* surface reaction CH3OH_ads → CH2OH_ads + H_ads on single-crystal Ir(211): r²SCAN+rVV10//rev-vdW-DF2 (remark: the same calculation in rev-vdW-DF2 missed its lab check) Ea from the adsorbed reactant 0.39 eV, apparent activation barrier, referenced to the gas-phase reactant -0.72 eV
* the reaction N2H4* → 2 NH2* on Ru(0001) precovered with 1.3 (Cp) per nm², 1.59 nm² cell: r²SCAN+rVV10//rev-vdW-DF2 (remark: the same calculation in rev-vdW-DF2 missed its lab check on clean surfaces' barriers; the clean surface's cell may differ in width) ΔETS relative to the clean surface (gas-phase reference for both) 0.29 eV
* CoSi (cobalt monosilicide) (space group No. 198), antisite mixing between the sublattices, long-range order parameter 0.50, where 1 is ordered and 0 random, begun with parallel moments: GGA-PBEsol (remark: the lattice partly rebuilt itself on relaxing; a cell changed shape, which a film might not allow; not fully relaxed) ρ 6.42 g/cm³, relative volume difference from the pristine crystal with the same number of sites (uncertain by 0.5 percentage points or more) 6.7 %
* OH-covered a-SiO2 with 4.1 OH nm⁻², reaction O-H* + SiMe3(NMe2) → O-SiMe2(NMe2)* + CH4 (first ligand exchange), periodic surface cell, 1.45 nm²: RPBE//r²SCAN+rVV10 (remark: r2SCAN+rVV10 missed its lab check on barriers; a higher saddle may lie on the way; a lower path may exist; one patch of a glass that a learned potential made) activation energy from the adsorbed state 1.55 eV, apparent barrier referenced to separated reactants 1.69 eV, reverse barrier height with respect to the products in their adsorbed state 2.52 eV, maximum uphill energy along the full pathway through desorption, from any state to any later one 1.69 eV
* monoclinic hafnium oxide (space group No. 14), defect pair of a N-on-O substitution and a Si-on-Hf substitution, charge 0, spin 1/2, on the O site with 4 Hf at a mean 2.20 Å, about C1 symmetry, nucleus: Si with 3 O at 1.65 to 1.71 Å and 1 N at 1.77 Å, part of the defect, 1.77 Å from the atom with the most spin: r²SCAN on HSE06 geometries (remark: this charge is never the stable one) Voronoi atomic spin population ρ -0.006 electrons
* Cl at the coincidence interface of Ru(0001) with Al-terminated α-Al2O3(0001), solute coverage 1 atom per 0.76 nm², 3:1 coincidence cell, 30° rotation, Al2O3 strained -1.6% and -1.6%: r²SCAN (remark: this method missed its lab check; an idealized interface, with no sites tried inside the Al2O3; the cell's two interfaces act on each other across the thin layer; a lower structure may exist) effect of solute on work of separation, per solute atom, Rice-Wang (positive = cohesion-enhancing, negative = embrittling), Ru-side fracture surface carrying the solute -4.60 eV, ΔW_sep (solute on the Ru fracture surface) -0.97 J m⁻²
* gas-phase dissociative electron attachment e⁻ + TiCp(NH2)3 → TiCp(NH2)2⁻ + NH2: B2GP-PLYP-D3(BJ)//ωB97X-D3(BJ) (remark: not checked against measurements) reaction threshold energy from thermochemistry at 0 K 3.43 eV
* InAl7N8 (space group Cm), C on Al's site, an ordered alloy, on the 4b site with 4 N neighbours at a mean 1.89 Å, with the pure elements as reservoirs: rev-vdW-DF2 with HSE06 band edges (remark: not checked against measurements) defect formation energy with EF halfway between the VBM and CBM 5.90 eV, ground-state defect charge for EF − EV = Eg/2 1 e
* the reactant complex of the gas-phase protolysis TaCl5 + HCOOH → Ta(HCOO)Cl4 + HCl, singlet: ωB97X-D3(BJ) d(Ta–Cl) for the bond broken by the reaction 2.41 Å, Mayer bond order (MBO) of the Ta–Cl bond cleaved during the reaction 0.89, d(H–O) for the bond broken by the reaction 1.00 Å, Mayer bond order (MBO) of the H–O bond cleaved during the reaction 0.87, Ta–O distance (bond formed in the reaction) 2.22 Å, Mayer bond order of the Ta–O bond formed in the reaction 0.40
* aqueous reaction Al(OH)2(H2O)-OSi(OH)3 + F⁻ (Al–O cleavage, Al silicate cluster model), 3 additional explicit water molecules, 1 M etchant, pathway in which the metal first binds the incoming group: DLPNO-CCSD(T)/CBS//B3LYP-D4 plus ωB97M-V/SMD solvation (remark: this method missed its lab check; in ωB97M-V/SMD it lies below a neighboring minimum, so is no barrier from that side; includes the metal's uptake of water; the metal may hold too few waters; forms with a further bridge, which can be much lower, were left out) relative Gibbs energy of TS3 (Al-O scission, 25 °C, separated reactants = 0) -8.8 kJ mol⁻¹
* bulk CuCl2 (space group C2/m), etch reaction CuCl2(s) + 2 Hhfac(g) → Cu(hfac)2(g) + 2 HCl(g): rev-vdW-DF2//r²SCAN+rVV10 (remark: only r2SCAN+rVV10 has a lab check's verdict) energy change of the overall reaction per etched atom 1.25 eV
* gaseous Ir(allyl), name: (allyl)iridium: binary-encounter-Bethe (BEB) theory on Hartree-Fock orbitals with an ωB97M-V threshold (remark: not checked against measurements; Hartree-Fock's electronic state may differ from DFT's) kiz (Maxwellian, Te = 2 eV) 1.3e-15 m³/s, kiz (Maxwellian, Te = 3 eV) 7.1e-15 m³/s, kiz (Maxwellian, Te = 5 eV) 3.3e-14 m³/s, kiz (Maxwellian, Te = 10 eV) 1.3e-13 m³/s